Simulation summary

Crystal, Symmetry, System, Functional, Remark, Surface energy [J/m2]
orthorhombic perovskite strontium zirconate, "Pnma, orthorhombic", "(001) surface, t_film = 11.5 Å", MACE-MPA-0 (machine-learned potential), -, 1.04
Ca2OsH6, Fm-3m, "(111) surface, 12.4 Å film", r²SCAN, doubtful: it includes the strain energy of another functional's geometry, 0.60
PtPdGeSi, "Pmn2_1, orthorhombic", "(100) surface, t_film = 5.4 Å", PBE+SOC, doubtful: it includes the strain energy of another functional's geometry, 1.25
NbW2, I4/mmm, "(100) surface, 8.0 Å film", PBE, -, 3.56